{"compound": "Ag(111) bearing 0.9 terrace Cl per nm²", "system": "etch step *AgCl + *Cl → AgCl2(g) (the Ag is an adatom, and takes Cl from the terrace), 1.15 nm² cell", "method": "r²SCAN+rVV10", "remark": "the saddle may be that of another motion", "zero-point correction to the activation barrier [eV]": -0.01}
{"compound": "Si(111) surface with each topmost Si atom bonded to one H atom", "system": "etch step (*Si)3SiH + I(g) → (*Si)3Si• + HI(g) (I• taking H), 1.15 nm² cell", "method": "r²SCAN+rVV10", "remark": "the saddle may be that of another motion", "zero-point correction to the activation barrier (from the adsorbed state) [eV]": -0.01}
{"compound": "amorphous SiO2 with 4.1 Si-CH3 per nm²", "system": "etch step (*O)3Si(CH3) + HF(g) → (*O)2SiF(CH3) + *OH (HF breaking the Si-O back bond), at the Si that starts bonded to O at 1.61, O at 1.64, O at 1.66 and C at 1.84 Å, whose 1.66 Å bond breaks, 1.45 nm² cell", "method": "r²SCAN+rVV10", "remark": "one patch of a glass that a learned potential made; one site of one small amorphous model", "zero-point correction to the activation barrier (from the adsorbed state) [eV]": -0.06, "zero-point correction to the transition-state energy (relative to the separated reactants) [eV]": 0.01, "zero-point correction to the adsorption energy before reaction [eV]": 0.07}
{"compound": "otherwise bare Si(001)-2×1 with a single-atomic-layer Ge termination", "system": "reaction AsH2* → AsH* + H* (decomposition of an adsorbed fragment; the group's H moves to a surface Ge atom that is three or more bonds from its site, and its As atom bonds to a surface Ge atom that is two bonds from its site) at the two atoms of one dimer (Ge-AsH2 and Ge-H), 2.36 nm² cell", "method": "r²SCAN+rVV10", "remark": "other bonds change too; the saddle covers only part of the step", "zero-point correction to the activation barrier [eV]": -0.10}
{"compound": "H-terminated Ge(001)-(2×1) under −3.0% in-plane strain", "system": "reaction H* + H* → H2(g) (recombinative desorption) at neighbouring atoms of two dimers in one row (Ge-H and Ge-H), 2.41 nm² cell", "method": "r²SCAN+rVV10", "zero-point correction to the activation barrier [eV]": -0.07, "zero-point correction to the reaction energy (to the separated products) [eV]": -0.14}
{"compound": "W(110) bearing 3.5 terrace Br per nm²", "system": "etch step *WBr3 + *Br → WBr4(g) (the W is an adatom, and takes Br from the terrace), 1.13 nm² cell", "method": "r²SCAN+rVV10", "remark": "the initial surface has a lower form; the saddle covers only part of the step; the saddle may be that of another motion", "zero-point correction to the activation barrier [eV]": 0.00}
{"compound": "clean Si(001)-(2×1) with one P substituted at the closest like top-layer site that is not bonded to the reaction site", "system": "reaction PH3(g) → PH2* + H* (dissociative adsorption) at the two atoms of one dimer (bare Si and bare Si), 2.36 nm² cell", "method": "r²SCAN+rVV10", "remark": "the adsorbed state is at another site", "zero-point correction to the activation barrier (from the adsorbed state) [eV]": -0.09, "zero-point correction to the adsorption energy before reaction [eV]": 0.09}
{"compound": "fluorinated α-Al2O3(0001), with 10.2 F per nm²", "system": "ligand transfer F* + SiCl4 → Cl* + SiFCl3, which hands Cl to a top Al atom (originally bonded to 2 O and 2 F), 1.37 nm² cell", "method": "r²SCAN+rVV10", "remark": "the starting site has a lower form", "zero-point correction to the activation barrier (from the adsorbed state) [eV]": -0.01, "zero-point correction to the transition-state energy (relative to the separated reactants) [eV]": 0.01, "zero-point correction to the adsorption energy before reaction [eV]": 0.02, "zero-point correction to the reaction energy (from the separated reactants to the separated products) [eV]": 0.00}